Computed values

## Ca4Ag3Bi (space group R-3m)
HISS results
density of states within about 0.4 eV of the Fermi energy: 0.400 states/eV per atom
G_Hill: 16.27 GPa
aggregate Young's modulus Y (VRH): 41.95 GPa
stiffness matrix element C11: 62.19 GPa
stiffness matrix element C12: 27.99 GPa
stiffness matrix element C13: 20.85 GPa

## WC-type ZrSe
r2SCAN+rVV10 results
density of states within about 0.4 eV of the Fermi energy: 0.144 states/eV per atom

## AuCu (space group Pmma), Pd_Au, 1 in 16
r2SCAN+SOC results
density of states within about 0.4 eV of the Fermi energy: 0.273 states/eV per atom

## Sr5Pd2Ag (space group Fmmm), Sr_i^{×}, 32-atom cell
PBEsol results
remark: doubtful: it relaxed to a cell whose proportions differ from the given one's by over 8%
density of states within about 0.4 eV of the Fermi energy: 0.638 states/eV per atom

## Sn4P5N3 (space group R3)
r2SCAN+rVV10 results
density of states within about 0.4 eV of the Fermi energy: 0.186 states/eV per atom

## YZr2Pd9 (space group P4/mmm), Zr_Pd^{×} (site 1 of 4), 24-atom cell
HISS results
density of states within about 0.4 eV of the Fermi energy: 0.295 states/eV per atom

## A15 trichromium silicide, Fe_Si, 25% Fe
WC results
density of states within about 0.4 eV of the Fermi energy: 0.855 states/eV per atom
spin polarization near the Fermi level: 1.47 %
total spin moment per cell: 2.152 μB
highest spin magnetic moment among all atomic sites: 1.594 μB

## SnSi3 (space group C2/m), Ga_Sn, 12.5% Ga
PBEsol results
density of states within about 0.4 eV of the Fermi energy: 0.163 states/eV per atom

## B3N2As (space group P3m1), Te_As (site 2 of 2), 1 in 8
r2SCAN+SOC results
remark: doubtful
density of states within about 0.4 eV of the Fermi energy: 0.155 states/eV per atom

## TaWSSe3 (space group P-6m2), Va_Se^{×} (site 3 of 3), 36-atom cell
HSE06 results
density of states within about 0.4 eV of the Fermi energy: 0.345 states/eV per atom

## Sc2IrAl (space group Fm-3m), Y substituting for Sc, 1 in 16
GAM results
density of states within about 0.4 eV of the Fermi energy: 0.495 states/eV per atom

## Ca2Cu3AlGe4 (space group P-4m2)
r2SCAN+rVV10 results
density of states within about 0.4 eV of the Fermi energy: 0.270 states/eV per atom

## Sc5Si3 (space group P63/mcm), Zr_Sc (8-fold site), 1 in 30
r²SCAN results
density of states within about 0.4 eV of the Fermi energy: 0.618 states/eV per atom

## BaNiGa2 (space group Cmcm), Fe_Ni, 1 in 8
r²SCAN results
density of states within about 0.4 eV of the Fermi energy: 0.556 states/eV per atom
spin polarization near the Fermi level: -2.93 %
highest spin magnetic moment among all atomic sites: 2.699 μB

## SrCa2Pt8Pd (space group C2/m), Pt_Ca^{×}, 36-atom cell
HSE06 results
density of states within about 0.4 eV of the Fermi energy: 0.481 states/eV per atom

## BaSrPdAl (space group R3m), Zn_Al, 1 in 7
HSE06 results
density of states within about 0.4 eV of the Fermi energy: 0.732 states/eV per atom

## MgCu6O8 (space group Fm-3m)
r²SCAN results
density of states within about 0.4 eV of the Fermi energy: 0.437 states/eV per atom

## ZrNi4Ag (space group F-43m), neutral Zr vacancy, 24-atom cell
HSE12 results
density of states within about 0.4 eV of the Fermi energy: 0.329 states/eV per atom
spin polarization near the Fermi level: -40.55 %
total spin moment per cell: 6.33 μB
highest spin magnetic moment among all atomic sites: 0.606 μB

## Sc6Se5S (space group C2/m)
r2SCAN+D3(BJ) results
density of states within about 0.4 eV of the Fermi energy: 0.325 states/eV per atom

## Hf3Cu4Si2 (space group P-62m)
r²SCAN results
density of states within about 0.4 eV of the Fermi energy: 0.313 states/eV per atom

## Pt3TeSSe4 (space group P3m1), neutral Te-on-Se antisite (site 4 of 4), 36-atom cell
HSE12s results
density of states within about 0.4 eV of the Fermi energy: 0.166 states/eV per atom

## Pt7Cu2 (space group P-31m), Va_Pt^{×} (next to 6 Cu and 6 Pt), 27-atom cell
r²SCAN results
density of states within about 0.4 eV of the Fermi energy: 1.023 states/eV per atom

## Pt5InGe (space group P4/mmm), Ag_Pt (12-fold site), 1 in 20
r²SCAN results
density of states within about 0.4 eV of the Fermi energy: 0.342 states/eV per atom

## Hf2ZrNi (space group P4/mmm)
MVS results
density of states within about 0.4 eV of the Fermi energy: 0.929 states/eV per atom

## Cu3AsS4 (space group P-43m), Ta_As, 1 in 4
PBEsol results
remark: doubtful: the average over energy may be far from the value at the Fermi level itself, and can even change the other way
density of states within about 0.4 eV of the Fermi energy: 0.392 states/eV per atom

## La2O (space group P4/mmm), H_i^{×}, 24-atom cell
HSE06 results
density of states within about 0.4 eV of the Fermi energy: 0.703 states/eV per atom

## HfSbSe4 (space group C2/m)
rev-vdW-DF2 results
density of states within about 0.4 eV of the Fermi energy: 0.349 states/eV per atom

## Rh2Pt9Au (space group P4/mmm), Au_Pt^{×} (site 3 of 4), 24-atom cell
PBEsol results
density of states within about 0.4 eV of the Fermi energy: 1.459 states/eV per atom

## UOS (uranium(IV) oxysulfide) (space group P4/nmm), P_S, 1 in 8
r²SCAN results
remark: doubtful
density of states within about 0.4 eV of the Fermi energy: 0.682 states/eV per atom
spin polarization near the Fermi level: 97.52 %

## UCoGa5 (space group P4/mmm), Ir substituting for Co, 1 in 4
PBEsol results
density of states within about 0.4 eV of the Fermi energy: 0.897 states/eV per atom

## IrCu2Al3 (space group P4/mmm), Va_Cu^{×}, 24-atom cell
BLYP results
density of states within about 0.4 eV of the Fermi energy: 0.315 states/eV per atom

## Pd3In7 (space group Im-3m), Sb substituting for Pd, 1 in 12
AM05 results
density of states within about 0.4 eV of the Fermi energy: 0.297 states/eV per atom